DFT results

Task: estimate the DFT (r2SCAN) result for an Al–Zn defect pair (AlIn–ZnIn) in bixbyite diindium trioxide (charge -1, on the In site with 6 O at 2.18 Å and the In site with 6 O at 2.13 to 2.23 Å, atom: O with 1 Al at 1.92 Å, 2 In at 2.12 to 2.19 Å and 1 Zn at 2.35 Å, 1.9 Å from the defect).
Answer: ground-state partial charge on oxygen from Bader analysis -1.39 e and O Bader charge variation ΔQ with respect to the perfect lattice -0.10 e